Computed values

r2SCAN ΔSCF run on amorphous In-Zn oxide (In:Zn = 1:3), Zn atom (neighbours O at 1.94, 1.97, 1.98 and 2.11 Å; nearest metal Zn at 2.80 Å; 2.64 Å from the defect) at an O vacancy (charge +2; the missing O was bonded to 2 In and 2 Zn; nearest metals In at 2.1 Å, Zn at 2.6 Å, Zn at 2.6 Å, In at 2.7 Å and Zn at 3.2 Å) (remark: not checked against measurements; a learned potential made the glass; includes a lasting rearrangement of the glass; without the cell's charged background, about 0.2 eV higher per unit of positive charge) finished: core-level Zn 2p binding-energy shift (relative to its element's mean in the defect-free film) = 0.36 eV
ωB97M-V//ωB97X-D3(BJ) run on gaseous Me-amd, name: the neutral radical of the N,N'-dimethylacetamidinato ligand finished: change in the cation's energy on relaxing from the neutral's geometry (the cation is rearranged) = -0.85 eV, change in the anion's energy on relaxing from the neutral's geometry = -0.21 eV
r2SCAN+rVV10 run on hydroxyl-covered monoclinic HfO2(-111) with OH densities of 2.3 nm⁻² (terminal) and 2.3 nm⁻² (bridging), surface O atom (bonded to 3 Hf, and to Hf of the adsorbate; 1.3 Å below the adsorbate-free surface's top heavy atom) beside intact adsorbed Hf(OMe)4, adsorption density 0.76 nm⁻² (remark: a bond of the surface opens) finished: shortest bond length O-Hf = 2.18 Å, longest bond length O-Hf = 2.31 Å, bond length O-Hf (to the adsorbate) = 2.15 Å
r2SCAN+rVV10 run on slab model of the monoclinic Hf0.5Zr0.5O2 (010) surface (P21/c, free-standing, 6 cation layers), alternating Hf/Zr layers, coverage of 1 HCl per 27 Å² surface cell on each side (remark: not checked against measurements; sensitive to the arrangement of H) finished: magnitude of the difference between its faces' vacuum levels = 0.04 eV, change in ionisation energy from the bare film (from the bulk band edge, mean of both faces) = 0.19 eV
r2SCAN+rVV10 run on polar Pca2₁ phase of ZrO2 with 6.25 cat.% Al and compensating vacancies on 1.56% of O sites, (111) film, ε_xx = ε_yy = -1%, single SQS cell (Zr30Al2O63) (remark: the polar phase is strongly distorted) finished: density = 5.916 g/cm³, effective polar phonon frequency = 258 cm-1
LAK on r2SCAN geometries run on amorphous InGaZnO4 of low density (5.53 g/cm³), Zn atom (bonded to 4 O at 1.91 to 2.03 Å) (the lower in coupling of 2 such), defect-free, quenched sample 1 (remark: such values missed their lab check; a learned potential made the glass) finished: quadrupole coupling C_Q of ⁶⁷Zn = -22.2 MHz
optB88-vdW//rev-vdW-DF2 run on scission of surface-bound CNH2 into surface-bound NH2 and a carbon adatom on the Al/Rh termination of RhAl(110) (remark: the same calculation in rev-vdW-DF2 missed its lab check) finished: activation barrier from the adsorbed reactant = 1.57 eV
DFT (PBEsol) run on AlN (P63mc, hexagonal), wurtzite phase, sheared on the (0001) plane in the [1-100] direction under 4 GPa constant confining pressure, remaining stresses relaxed, stress and strain measured from the hydrostatically compressed state finished: true shear stress (at 1.4% shear strain) = 1.57 GPa, true shear stress (at 3.5% shear strain) = 3.89 GPa, true shear stress (at 7% shear strain) = 7.56 GPa, true shear stress (at 10.5% shear strain) = 10.8 GPa, true shear stress (at 14% shear strain) = 13.5 GPa, true shear stress (at 17.5% shear strain) = 15.6 GPa
r2SCAN+rVV10 run on bare (0001)-oriented ruthenium surface, surface Ru atom (bonded to 9 Ru, and to C of the adsorbate; level with the adsorbate-free surface's top heavy atom; one of 6 alike) beside reacted AlMe3 (split into CH3Al (on Ru) and 2 × CH3 (on Ru)), adsorption density 0.99 nm⁻² (remark: other products may be lower) finished: shortest bond length Ru-Ru = 2.60 Å, longest bond length Ru-Ru = 2.72 Å, bond length Ru-C (to the adsorbate) = 2.29 Å
ωB97M-V//ωB97X-D3(BJ) run on electron-impact dissociative attachment of CF3CH=CHF gas producing CF3CHCF + H⁻, parent molecule: (E)-1,3,3,3-tetrafluoropropene (remark: not checked against measurements) finished: thermochemical threshold energy at 0 K = 4.11 eV
B2GP-PLYP-D3(BJ)//ωB97X-D3(BJ) run on the gas-phase dissociation HfCl2(OtBu) → HfCl2 + OtBu (remark: not checked against measurements; spin-contaminated) finished: bond dissociation energy at 0 K = 5.56 eV
RPBE//rev-vdW-DF2 run on N2* on CN-precovered Mo(110), 5.3 CN nm⁻², supercell area of 1.12 nm² (remark: the same calculation in rev-vdW-DF2 missed its lab check on clean surfaces) finished: adsorption energy (negative if bound) = 0.17 eV, change in adsorption energy from the clean surface (positive if weaker) = 0.95 eV
a collision-limit estimate on r2SCAN-D4//PBE0-D3(BJ) run on gas-phase reaction Sn(NCO)4 → Sn(NCO)3 + NCO (remark: not checked against measurements) finished: log10 of an upper bound on the high-pressure rate constant in s⁻¹ (200 °C) = -17.6, log10 of an upper bound on the high-pressure rate constant in s⁻¹ (300 °C) = -11.3, log10 of an upper bound on the high-pressure rate constant in s⁻¹ (400 °C) = -7.0
HISS run on an O dangling bond (backed by one Si) near the interface of amorphous SiO2 on monolayer MoS2, 0.5 Å into the amorphous SiO2 from interface 1 (remark: one site in one model; includes a wider rearrangement of the stack; not converged with the cell's size; the same calculation in HSE06 missed its lab check) finished: transition level above valence band of monolayer MoS2 (+1/-1) = 1.02 eV
PBE0-D3(BJ) on r2SCAN+rVV10 geometries run on a-Al2O3, reaction Al-O + NH3 → Al-NH2 + H-O of one molecule with one Al-O bond, one typical site: 1.91 Å bond, attacked Al with 5 O neighbors, leaving O with 4 Al neighbors, angles to the bond 91°, 92° and 156° (remark: barely checked against measurements; a learned potential made the glass; other bonds change too; probably about 0.2 eV too low, to judge by coupled cluster on molecules; the search is unsure in glasses with a metal; includes the molecule's move from another atom, where it may react more easily; the attacked bond doesn't fully break; the starting state may be no true minimum) finished: activation barrier (from the molecule's lowest state beside the bond) = 1.62 eV
LAK on r2SCAN geometries run on In-Ga-O in the amorphous phase (In:Ga at. ratio 1:5), Ga atom (neighbours O at 1.80, 1.83 and 1.85 Å; nearest metal Ga at 2.89 Å; 2.4 Å from the defect) with the most spin in its sphere at an O vacancy holding one H (charge 0; as H on metal; the missing O was bonded to 3 Ga; nearest metals Ga at 1.8 Å, Ga at 1.8 Å, Ga at 2.4 Å, Ga at 3.4 Å and Ga at 3.5 Å) (remark: a learned potential made the glass; this form is never the stable one in HSE06) finished: net s spin on the atom (in its PAW sphere) = 0.059 electrons, net p spin on the atom (in its PAW sphere) = 0.095 electrons, net d spin on the atom (in its PAW sphere) = 0.014 electrons
HSE06 on r2SCAN geometries run on amorphous In-Ga-Zn oxide (In:Ga:Zn = 1:3:6), O atom (bonded to 1 In, 1 Ga and 2 Zn; 3.75 Å from the defect) at interstitial H (charge -1; as a hydroxyl; nearest metals Ga at 2.4 Å, Zn at 2.5 Å, Zn at 2.6 Å, Zn at 2.7 Å and Ga at 2.9 Å) (remark: such values missed their lab check; a learned potential made the glass; metals trap two of the electrons, and in HSE06 such forms are almost never as stable as charge +1; includes a lasting rearrangement of the glass) finished: quadrupole coupling C_Q of ¹⁷O = 2.25 MHz
r2SCAN + SOC run on YAgPb (P-62m, hexagonal), cell and coordinates from the r²SCAN meta-GGA finished: ballistic conductance per area (across the (0001) plane) = 0.0851 ×10¹⁵ S/m², ballistic conductance per area (across the (10-10) plane) = 0.0529 ×10¹⁵ S/m², ballistic conductance per area (across the (11-20) plane) = 0.0516 ×10¹⁵ S/m², ballistic conductance per area (across the (10-11) plane) = 0.0791 ×10¹⁵ S/m²
ωB97X-D3(BJ) run on gaseous Ru(CO)4(OH2)⁻, doublet, in loosely held pieces, anion of: aquatetracarbonylruthenium finished: shortest Ru-C distance = 1.860 Å
PBEsol ΔSCF on r2SCAN+rVV10 geometries run on (101)-oriented α-cristobalite SiO2 with a single-silanol surface concentration of 4.9 × 10¹⁴ cm⁻², O atom (in a molecule with no bond to the surface; bonded to H and C; accepting an H bond from O, donating an H bond to O) of intact adsorbed 2,2,6,6-tetramethyl-3,5-heptanedione (enol), adsorption density 0.61 nm⁻² (remark: its lab check passed, but had no case like this) finished: core-level O 1s binding energy (from the vacuum level of the adsorbate-free surface, calibrated to one measured line) = 539.05 eV, core-level O 1s binding-energy shift (relative to the substrate's own line) = 1.10 eV
rev-vdW-DF2//r2SCAN+rVV10 run on W (110), bare, (cyclopentadienyl)tris(dimethylamido)hafnium adsorbed on a full inhibitor layer of 3-hexyne (bound by hexyne → C6H9* + ½ H2; 3.4 per nm²), less one molecule per cell,, surface cell area 1.48 nm² (remark: not checked against measurements) finished: molecular adsorption energy (negative if bound) = -1.03 eV
optB88-vdW//rev-vdW-DF2 run on cyclo[CH(SiI3)CHCHCHCH](a) → Cp(a) + SiI3(a) step on a CoSi(100) slab with mixed Co–Si termination (remark: not checked against measurements) finished: reaction energy (each species adsorbed separately) = -1.34 eV
rev-vdW-DF2 run on CH2* → CH* + H* on Ir(211) (remark: not checked against measurements) finished: reaction energy (each species adsorbed separately) = -0.40 eV
r2SCAN + T-matrix and Boltzmann transport run on c-BN, Al at an interstitial site (Al_i), charge state +3, free-carrier scattering neglected, defect concentration 1 × 10²⁰ cm⁻³ (remark: this method missed its lab check on dopants that give free carriers; the defect's scattering is probably a little low) finished: lattice thermal conductivity at 200 K = 571 W/(m K), lattice thermal conductivity at 400 K = 220 W/(m K), lattice thermal conductivity at 600 K = 177 W/(m K)
B3LYP-D4/C-PCM run on TS1 structure on the aqueous-phase pathway for Si–Sn scission of SiH2(OH)-SnH3 (a molecular model of SiGeSn) by the OH⁻ anion, 3 further explicit waters, etchant at 1 mol/L, associative path; at this point: Si-O forms and H transfer finished: Si-Sn distance (bond to the leaving group) = 2.573 Å, magnitude of the imaginary frequency = 146 cm-1, Si-O distance (forming bond) = 2.441 Å, angle between the forming bond and the bond to the leaving group = 80 degrees
rev-vdW-DF2 run on splitting of chemisorbed SiFI2 into adsorbed SiFI and an iodine adatom on Si-terminated NbSi2(10-12) (remark: this method missed its lab check; the saddle has no imaginary mode on a rigid slab; the barrier may be too low, as DFT didn't follow the whole path) finished: activation barrier from the adsorbed reactant = 0.05 eV
scalar-relativistic r2SCAN run on an isolated pair of neutral Co and Tl atoms, lowest electronic state found, spin-unrestricted finished: expectation value of S² (0.35 Å apart) = 2.01, expectation value of S² (0.4 Å apart) = 2.01, expectation value of S² (0.45 Å apart) = 0.00, expectation value of S² (0.5 Å apart) = 0.00, expectation value of S² (0.6 Å apart) = 0.00, expectation value of S² (0.7 Å apart) = 0.00
optB88-vdW//rev-vdW-DF2 run on boron adatom on the aluminum-terminated Al3Ti(110) surface (remark: the same calculation in rev-vdW-DF2 missed its lab check; the surface itself rearranges) finished: formation energy (against BH3(g) and H2(g)) = 0.27 eV
PBEsol (partly with r2SCAN force constants) + T-matrix and Boltzmann transport run on β-Ga2O3 (C2/m), Sb on Ga's site, octahedral Ga site, charge +2, no free-carrier scattering, 1e20 defects/cm³, averaged over directions (remark: the same calculation in r2SCAN missed its lab check on dopants that give free carriers; the defect's scattering is probably a little low) finished: lattice thermal conductivity at 300 K (with only the defect's force-constant change) = 15.8 W/(m K)
HSE06 + Boltzmann transport with a constant relaxation time run on CuCo2S4 (Fd-3m, cubic), cell and coordinates from the r²SCAN meta-GGA (remark: the same calculation in r2SCAN missed its lab check on Hall coefficients for a constant mean free path) finished: ordinary weak-field Hall coefficient at 295 K (negative if electron-like) = 8.03 ×10⁻¹⁰ m³/C
r2SCAN ΔSCF on r2SCAN+rVV10 geometries run on bare β-Si3N4 (0001) surface, C atom (in CH3; bonded to 3 H, and to Si of the surface) of reacted CH4 (split into CH3 (on Si) and H (on N)), adsorption density 0.67 nm⁻² (remark: not checked against measurements; the surface is metastable, as it has a lower form; other products may be lower) finished: core-level C 1s binding-energy shift (relative to C bonded to 4 H in gaseous CH4) = -1.76 eV, initial-state part of the C 1s shift (relative to C bonded to 4 H in gaseous CH4) = 0.27 eV, final-state (screening) part of the C 1s shift (relative to C bonded to 4 H in gaseous CH4) = -2.03 eV
ωB97X-D3(BJ) run on gaseous TiCl3(acac)⁻, doublet, anion of: (acetylacetonato)trichlorotitanium finished: zero-point energy = 3.173 eV